Computed values

We ran DFT (PBE) on monoclinic Nb2CoAlS2 (space group Pm) (uniaxial strain ∥ [100]: -1.5%, transverse dimensions constant) and found that its mean distance to the closest neighbouring atom is 2.341 Å, its smallest first-neighbour distance of niobium is 2.451 Å and its longest Nb bond length in the first coordination shell is 2.779 Å.
When cubic Mg3Ag2Te4 (space group P-43m) is calculated with LAK, the average volume per atom is 32.6 Å3/atom.
We ran SevenNet-0 (machine-learned potential) on hexagonal ZnSe (space group P6_3mc) (using the ZnS cell parameters) and found that its lowest zone-center optical phonon frequency (negative if imaginary) is 41.50 cm^-1.
When In4Ga4P3As5 (space group P3m1) is calculated with SCAN (remark: doubtful: it includes the strain energy of another functional's geometry), the formation energy is -0.31 eV/atom.
When rhombohedral AgPO3 (space group R3m) is calculated with SCAN, the calculated minimum vertical band gap is 1.722 eV.
When hcp Cu (space group P6_3/mmc) is calculated with DFT (PBEsol), the DOS within ~0.2 eV of E_F is 0.324 states/eV per atom and the mean carrier speed at the Fermi energy is 10.01 10⁵ m/s.
We ran PET-MAD-S 1.6+D3(BJ) (machine-learned potential) on Ba2PbSnF8 (space group P4mm) and found that its lowest zone-center optical phonon frequency (negative if imaginary) is 40.43 cm^-1.
We ran DFT (PBE) on tetragonal LiAu2Sb2 (space group I4/mmm) (P = 1.5 GPa) and found that its DOS within ~0.2 eV of E_F is 0.310 states/eV per atom.